DFT results

[HSE06 on r2SCAN geometries] amorphous InGaZnO4 of low density (5.24 g/cm³), Ga atom (bonded to 4 O; 3.96 Å from the defect) at interstitial H (charge -1; as H on metal; nearest metals In at 1.7 Å, Ga at 3.1 Å, Ga at 3.5 Å, Zn at 3.7 Å and Ga at 3.7 Å) (remark: such values missed their lab check; a learned potential made the glass; usually not the lowest form at this charge; the sign means little, as η is near 1): ⁷¹Ga quadrupole coupling C_Q (eQV_zz/h) = -15.1 MHz